Simulation summary

[r²SCAN on HSE06 geometries] h-BN, boron-oxygen pair (B_{N}–O_{N}), at the measured lattice, charge 0, spin 1/2, about C1 symmetry, nucleus: B with 1 N at 1.42 Å, 1 O at 1.53 Å and 1 B at 1.55 Å, 1.55 Å from the atom with the most spin: ¹¹B quadrupolar coupling constant CQ = -4.64 MHz, net spin within the atom's Voronoi cell = 0.150 electrons